| crystal | space group | case | method | result |
|---|---|---|---|---|
| tetragonal Zr2Si | I4/mcm, tetragonal | dilute Y impurity | DFT-r2SCAN | dissolution energy of yttrium 0.63 eV; Y solution enthalpy at saturation 0.75 eV; volume change per Y solute atom 6.6 Å³; E_bind(Y–vac) 0.26 eV |
| rhombohedral Zr3C | R-3m, rhombohedral | dilute Y impurity | DFT-r2SCAN | dissolution energy of yttrium 0.26 eV; Y solution enthalpy at saturation 0.26 eV; volume change per Y solute atom 6.1 Å³ |
| Hf2MoC3 | P-3m1 | dilute Y solute | DFT-r2SCAN | dissolution energy of yttrium -0.55 eV; Y solution enthalpy at saturation 0.69 eV; volume change per Y solute atom 5.9 Å³ |
| orthorhombic TaNbW | Fmm2, orthorhombic | dilute Y impurity | DFT-PBEsol | dissolution energy of yttrium 2.04 eV; Y solution enthalpy at saturation 2.04 eV; volume change per Y solute atom 8.7 Å³ |
| orthorhombic TiIrSi | Pnma, orthorhombic | dilute Y impurity | DFT-r2SCAN | dissolution energy of yttrium -1.20 eV; Y solution enthalpy at saturation 0.77 eV; volume change per Y solute atom 9.6 Å³ |